Crystal, System, Method, Remark, Reaction energy (from the separated reactants to the adsorbed products) [eV]
wurtzite CoO(0001) with 5.7 bridging OH per nm² (a model of cobalt's native oxide), "reaction Ru(dmbd)(CO)3 → C9H9O3Ru* + H* (by C-H scission; Ru(dmbd)(CO)3 = tricarbonyl(2,3-dimethylbutadiene)ruthenium), 1.40 nm² cell", rev-vdW-DF2//r2SCAN+rVV10, not checked against measurements; this method nearly closes the oxide's gap, 0.03